DFT results

Within r²SCAN+rVV10, Cl2 Hf1 K4 Te3 in C2/m is found to have a volume of 32.8 A^3/atom.
H2 Hf2 N1 in P-3m1 was studied in r²SCAN+rVV10, where its volume equals 9.7 A^3/atom.
Within r2SCAN, Ba7 Be2 O6 Te3 in R-3m is found to have a volume of 27.9 A^3/atom.
YPd2Al in P63/mmc was studied in r2SCAN, where its volume equals 18.7 A^3/atom.